Rb4FeSbCl12 [P4/mmm], -1% biaxial strain in the (001) plane by PBE → lattice strain perpendicular to the (001) planes 1.114 %
stannite Cu2MnSnS4, +0.75% isotropic strain within the (001) plane by PBEsol → lattice strain perpendicular to the (001) planes -0.996 %
In2GaP3 [I-4m2], -3% biaxial strain in the (001) plane by PBEsol → lattice strain perpendicular to the (001) planes 3.037 %
ordered Hf0.75Zr0.25O2 [P-4m2, No. 115], +2.4% isotropic strain within the (001) plane by PBE → lattice strain perpendicular to the (001) planes -0.837 %
PbSnSeTe [P4/mmm, No. 123], -3% isotropic strain within the (001) plane by PBE → lattice strain perpendicular to the (001) planes 0.400 %
YTiGe [P4/nmm, No. 129], -1.2% isotropic strain within the (001) plane by PBEsol → lattice strain perpendicular to the (001) planes 0.815 %
tetragonal BaNi2As2 [I4/mmm, No. 139], +2.25% isotropic strain within the (001) plane by PBEsol → lattice strain perpendicular to the (001) planes -3.090 %
ordered Zr0.75Ti0.25O2 [I-42m, No. 121], -0.75% isotropic strain within the (001) plane by PBE → lattice strain perpendicular to the (001) planes 0.498 %